Simulation summary

With DFT (PBEsol), we obtain for Ta2SrNa2Te7 (I4/mmm) a density of 5.627 g/cm³, a mean distance to the nearest neighbour of 2.865 Å, a lattice constant a of 5.444 Å, a lattice constant c of 27.66 Å and a mean distance from the Na site to its 6 nearest neighbours of 3.330 Å. Calculations on AgCu2Al (Fm-3m) with DFT (PBEsol) yield a density of 8.059 g/cm³, a mean distance to the nearest neighbour of 2.598 Å, a lattice constant a of 5.999 Å and a mean distance from the Ag site to its 8 nearest neighbours of 2.598 Å.